| Formula | Symmetry | Case | Functional | Incompressibility [GPa] |
|---|---|---|---|---|
| Al₂YLaO₆ | P3̄m1 | - | MACE-MPA-0+D3(BJ) (machine-learned potential) | 154 |
| TlAgSe | Pnma | on the lattice of AgTlTe | GGA-PBEsol | 28 |
| Cu₇Ni | Fm3̄m | - | EAM (force field) | 143 |
| WTiS2Se2 | P3m1 | - | rev-vdW-DF2 | 49 |
| Ru2CSi | P21 | - | MACE-MPA-0 (machine-learned potential) | 150 |
| Sn₃Ag | P6̄m2 | - | MACE-MPA-0 (machine-learned potential) | 50 |
| ordered W₀.₅Mo₀.₅N | Pmm2 | - | PET-OMAD-S (machine-learned potential) | 342 |
| GeSiO₃ | Pm3̄m | - | GGA-PBEsol | 240 |